Computed values

Formula & System & Functional & Remark & Base-10 logarithm of the desorption rate constant in s⁻¹ at 200 °C & Base-10 logarithm of the desorption rate constant in s⁻¹ at 300 °C & Base-10 logarithm of the desorption rate constant in s⁻¹ at 400 °C \\
\hline
SiH3CH2CHCH2 adsorbed on Ni/Si-terminated NiSi(111) & - & detailed balance with unit sticking on RPBE//rev-vdW-DF2 & the same calculation in rev-vdW-DF2 missed its lab check on binding energies; some starts fell apart, so it may be short-lived & 11.3 & 12.6 & 13.4 \\
CH2CHCCH adsorbed on Cu(111) & - & detailed balance with unit sticking on rev-vdW-DF2 & this method missed its lab check on binding energies & 3.0 & 5.5 & 7.3 \\
NH3 on the Ru/Si-terminated CsCl-type RuSi(110) surface & - & detailed balance with unit sticking on optB88-vdW//rev-vdW-DF2 & the same calculation in rev-vdW-DF2 missed its lab check on binding energies & 6.1 & 7.6 & 8.7 \\
MoO3_ads on molybdenum (110) & - & detailed balance with unit sticking on optB88-vdW//rev-vdW-DF2 & the same calculation in rev-vdW-DF2 missed its lab check on binding energies; some starts fell apart, so it may be short-lived & -47.3 & -35.9 & -28.0 \\
F* on Si-terminated IrSi(011) (lattice axes b < a < c) & - & detailed balance with unit sticking on RPBE//rev-vdW-DF2 & the same calculation in rev-vdW-DF2 missed its lab check on binding energies & -39.1 & -29.7 & -23.2 \\
TiI3 on Si-terminated C54-TiSi2(111) & - & detailed balance with unit sticking on optB88-vdW//rev-vdW-DF2 & the same calculation in rev-vdW-DF2 missed its lab check on binding energies & -11.0 & -6.0 & -2.6 \\
SiI3N(CH3)2 adsorbed on Si-terminated TiSi(210) (axes b < c < a) & - & detailed balance with unit sticking on rev-vdW-DF2 & this method missed its lab check on binding energies & 4.5 & 6.9 & 8.5 \\
Al(dmap)I2 adsorbed on Al/Ni-terminated NiAl(110) & dmap: 1-dimethylamino-2-propoxide & detailed balance with unit sticking on r2SCAN+rVV10//rev-vdW-DF2 & the same calculation in rev-vdW-DF2 missed its lab check on binding energies; a bond is so stretched that an adsorbate may be little more than its pieces; some starts fell apart, so it may be short-lived & -1.6 & 1.9 & 4.4 \\
Al(CH2CHCH2)(N(CH3)2)2 on the Al/Co-terminated CoAl(110) surface & - & detailed balance with unit sticking on r2SCAN+rVV10//rev-vdW-DF2 & the same calculation in rev-vdW-DF2 missed its lab check on binding energies; the program warned about an electronic state; the slab's lower magnetic state isn't used & -16.1 & -9.3 & -4.7 \\
HCl adsorbed on the Si/Ti-terminated Ti5Si3(0001) surface & - & detailed balance with unit sticking on r2SCAN+rVV10//rev-vdW-DF2 & the same calculation in rev-vdW-DF2 missed its lab check on binding energies; run without spin, with rev-vdW-DF2's change with spin added; the program warned about an electronic state & 9.2 & 10.1 & 10.6 \\
N2 adsorbed on Si-terminated PtSi(011) (axes b < a < c) & - & detailed balance with unit sticking on r2SCAN+rVV10//rev-vdW-DF2 & the same calculation in rev-vdW-DF2 missed its lab check on binding energies & 12.2 & 12.2 & 12.3 \\
CH3CH(CH3)OH adsorbed at the Al-terminated γ-TiAl(110) surface & - & detailed balance with unit sticking on optB88-vdW//rev-vdW-DF2 & the same calculation in rev-vdW-DF2 missed its lab check on binding energies & 7.6 & 9.1 & 10.1 \\
AlH2I adsorbed on the Al/Rh-terminated RhAl(110) surface & - & detailed balance with unit sticking on rev-vdW-DF2 & this method missed its lab check on binding energies; a bond is so stretched that an adsorbate may be little more than its pieces; some starts fell apart, so it may be short-lived & -17.3 & -11.5 & -7.5 \\
SiI2 on the Si-terminated (110) surface of Mo3Si & - & detailed balance with unit sticking on r2SCAN+rVV10//rev-vdW-DF2 & the same calculation in rev-vdW-DF2 missed its lab check on binding energies; some starts fell apart, so it may be short-lived & -14.8 & -9.3 & -5.4 \\
SiHCl3 on the Si-terminated (111) surface of CoSi2 & - & detailed balance with unit sticking on rev-vdW-DF2 & this method missed its lab check on binding energies & 12.4 & 12.9 & 13.2 \\
CH3CH(CH3)NCCHNC(CH3)CH3 adsorbed on the Co/Si-terminated CoSi(100) surface & - & detailed balance with unit sticking on optB88-vdW//rev-vdW-DF2 & the same calculation in rev-vdW-DF2 missed its lab check on binding energies & -15.5 & -9.0 & -4.5 \\
C2H6 adsorbed on the Hf/N-terminated HfN(100) surface & - & detailed balance with unit sticking on rev-vdW-DF2 & this method missed its lab check on binding energies; the program warned about an electronic state & 11.8 & 12.2 & 12.4 \\
cyclic C(CH3)CH2CH2CH2CH adsorbed on the Ru(0001) surface & - & detailed balance with unit sticking on optB88-vdW//rev-vdW-DF2 & the same calculation in rev-vdW-DF2 missed its lab check on binding energies & 3.0 & 5.7 & 7.5 \\
surface-bound MoF6 on (10-11)-oriented hexagonal MoSi2 with silicon termination & - & detailed balance with unit sticking on optB88-vdW//rev-vdW-DF2 & the same calculation in rev-vdW-DF2 missed its lab check on binding energies; the surface itself rearranges & -7.0 & -3.2 & -0.6 \\
NiI2_ads on nickel (111) & - & detailed balance with unit sticking on optB88-vdW//rev-vdW-DF2 & the same calculation in rev-vdW-DF2 missed its lab check on binding energies & -24.9 & -17.6 & -12.4 \\
ZrCl3 adsorbed on Si-terminated ZrSi2(021) (axes c < a < b) & - & detailed balance with unit sticking on optB88-vdW//rev-vdW-DF2 & the same calculation in rev-vdW-DF2 missed its lab check on binding energies & -17.4 & -11.3 & -7.0 \\
Al(CH3)F2_ads on rhodium (211) & - & detailed balance with unit sticking on RPBE//rev-vdW-DF2 & the same calculation in rev-vdW-DF2 missed its lab check on binding energies; some starts fell apart, so it may be short-lived & 6.5 & 8.3 & 9.5 \\
CH3CH2CHCH2 adsorbed on Ir(211) & - & detailed balance with unit sticking on optB88-vdW//rev-vdW-DF2 & the same calculation in rev-vdW-DF2 missed its lab check on binding energies & -4.4 & -0.5 & 2.1 \\
Ta(CH3O)5 adsorbed on Al-terminated Al3Ta(110) & - & detailed balance with unit sticking on RPBE//rev-vdW-DF2 & the same calculation in rev-vdW-DF2 missed its lab check on binding energies; some starts fell apart, so it may be short-lived & 6.7 & 9.0 & 10.7 \\
surface-bound CH3NCH2 on silicon-terminated tetragonal WSi2(112) & - & detailed balance with unit sticking on rev-vdW-DF2 & this method missed its lab check on binding energies; the surface itself rearranges & 0.4 & 3.4 & 5.5 \\
AlH2F on the Al-terminated (100) surface of RuAl & - & detailed balance with unit sticking on optB88-vdW//rev-vdW-DF2 & the same calculation in rev-vdW-DF2 missed its lab check on binding energies & -6.9 & -2.7 & 0.3 \\
Sc(acac)3 adsorbed on Al/Sc-terminated Al3Sc(111) & acac: acetylacetonate & detailed balance with unit sticking on optB88-vdW//rev-vdW-DF2 & the same calculation in rev-vdW-DF2 missed its lab check on binding energies & -11.2 & -5.3 & -1.2 \\
Al(C2H5)Cl2 on the Al-terminated (110) surface of Al3Ti & - & detailed balance with unit sticking on rev-vdW-DF2 & this method missed its lab check on binding energies & -1.3 & 2.0 & 4.2 \\
WOBr3_ads on tungsten (110) & - & detailed balance with unit sticking on rev-vdW-DF2 & this method missed its lab check on binding energies; a bond is so stretched that an adsorbate may be little more than its pieces; some starts fell apart, so it may be short-lived & -36.8 & -27.1 & -20.2 \\
CH3F on the Si-terminated (10-12) surface of TaSi2 & - & detailed balance with unit sticking on optB88-vdW//rev-vdW-DF2 & the same calculation in rev-vdW-DF2 missed its lab check on binding energies & 11.5 & 11.8 & 12.0 \\
H2O adsorbed on Si-terminated NbSi2(10-12) & - & detailed balance with unit sticking on optB88-vdW//rev-vdW-DF2 & the same calculation in rev-vdW-DF2 missed its lab check on binding energies & 10.6 & 11.3 & 11.7 \\
N2H4 adsorbed on Mo/N-terminated β-Mo2N(001) & - & detailed balance with unit sticking on r2SCAN+rVV10//rev-vdW-DF2 & the same calculation in rev-vdW-DF2 missed its lab check on binding energies & -2.2 & 1.2 & 3.5 \\